- NiZrP [#194]: hybrid DFT (HSE06) density of states N(E) averaged over approximately EF ± 0.2 eV 0.427 states/eV per atom
- Cu2RhTi [#139]: SCAN+rVV10 density of states N(E) averaged over approximately EF ± 0.2 eV 0.401 states/eV per atom, average Fermi velocity 4.097 10⁵ m/s
- AlNiSc [#189]: hybrid DFT (HSE06) density of states N(E) averaged over approximately EF ± 0.2 eV 0.599 states/eV per atom
- hcp Cd [#194], P = 6 GPa: DFT (r2SCAN) (remark: doubtful: the k-mesh, or the interpolation on it, may be too coarse; without LO-TO splitting) highest Γ-point phonon frequency 152 cm^-1